First-principles data

With DFT (r2SCAN), we obtain for an O atom (bonded to 1 In, 1 Ga and 1 Zn; 3.32 Å from the defect) at an O vacancy holding one H (charge +1; as H on metal; the missing O was bonded to 2 In and 2 Zn; nearest metals Zn at 1.9 Å, In at 2.0 Å, In at 2.4 Å, Zn at 2.5 Å and Zn at 3.8 Å) in amorphous-phase InGaZnO4 (remark: not checked against measurements; a learned potential made the glass; without the cell's charged background, about 0.2 eV higher per unit of positive charge; with the core hole its sign may differ) an initial-state contribution to the O 1s binding energy shift from the average over O atoms in the defect-free film of -0.17 eV and an initial-state O 1s core-level binding energy shift relative to the same atom in the defect-free structure of 0.07 eV.